DFT results

monoclinic ordered KCl0.5Br0.5 [No. 12], sheared by +4.5% between the [100] and [010] axes / optB88-vdW / hole mass (harmonic mean over directions): 1.579 m_e / energy relative to the unstrained cell: 3.964 meV/atom / shear stress: 0.857 GPa
Na2CO3 [C2/m], -1% biaxial strain in the (010) plane / r²SCAN (remark: doubtful) / hole mass (harmonic mean over directions): 3.009 m_e
In5AlP6 [Cm] / AM05 / hole mass (harmonic mean over directions): 0.169 m_e
Pb2HfTiO6 [I4mm], at 7.5 GPa / WC / hole mass (harmonic mean over directions): 0.466 m_e
tetragonal AlGaMgSe4 [No. 82] / LDA / hole mass (harmonic mean over directions): 0.393 m_e
orthorhombic HfAg2BaTe4 [No. 35], at 4 GPa / GLLB-SC (remark: doubtful) / hole mass (harmonic mean over directions): 0.455 m_e
trigonal ScGe2SbS5 [No. 156] / LDA / hole mass (harmonic mean over directions): 1.217 m_e
tetragonal Cu2CaO4 [No. 88], -4.5% biaxial strain parallel to (001) / r²SCAN (remark: doubtful) / hole mass (harmonic mean over directions): 3.486 m_e
h-BN [No. 194], -2% biaxial strain parallel to (0001) / GLLB-SC (remark: doubtful) / hole mass (harmonic mean over directions): 1.487 m_e
HfSe2 [I-42d] / r²SCAN (remark: doubtful) / hole mass (harmonic mean over directions): 2.112 m_e
trigonal B3NP2 [No. 156] / GFN1-xTB (tight binding) / hole mass (harmonic mean over directions): 0.368 m_e / shear modulus (Hill average): 141.8 GPa / Young's modulus (Hill average): 348.4 GPa / elastic constant C11: 392.5 GPa / elastic constant C12: 127.8 GPa
CaCl2-type CaBr2 [Pnnm], +0.5% uniaxial strain along [010] / PBEsol / hole mass (harmonic mean over directions): 0.868 m_e / energy relative to the unstrained cell: 0.034 meV/atom / uniaxial stress, positive in tension: 0.079 GPa
orthorhombic SnGe2O6 [No. 21] / PBE (remark: doubtful) / hole mass (harmonic mean over directions): 3.733 m_e
cubic Lu2Si2O7 [No. 227], uniaxial [110] strain of +1% / MS2 (remark: doubtful) / hole mass (harmonic mean over directions): 1.329 m_e
ScN [P63/mmc] / PBE / hole mass (harmonic mean over directions): 0.339 m_e
tetragonal Rb2Ge2Cl3Br3 [No. 115] / PBEsol / hole mass (harmonic mean over directions): 0.035 m_e
trigonal InCu2ScO4 [No. 164] / PBE (remark: doubtful) / hole mass (harmonic mean over directions): 2.847 m_e
hexagonal ordered Ge1.5Si1.5N4 [No. 174], +3.6% (0001) biaxial strain, out-of-plane dimension fixed / PBE (remark: doubtful) / hole mass (harmonic mean over directions): 2.116 m_e
Ca2AlTaO6 [I4/m], at 4 GPa / LDA (remark: doubtful) / hole mass (harmonic mean over directions): 1.924 m_e
In2ZnF4 [I4/mmm] / PBEsol / hole mass (harmonic mean over directions): 1.274 m_e
monoclinic CdCaCl4 [No. 12] / PBE+D3(BJ) (remark: doubtful) / hole mass (harmonic mean over directions): 1.545 m_e
monoclinic ordered MoSe1.75Te0.25 [No. 6], +1.5% biaxial strain parallel to (001) / r²SCAN+rVV10 / hole mass (harmonic mean over directions): 0.828 m_e
trigonal Cd2Mg2S3Se [No. 156] / PBE / hole mass (harmonic mean over directions): 0.443 m_e
monoclinic Cu2H2OS [No. 6] / PBEsol+U / hole mass (harmonic mean over directions): 0.556 m_e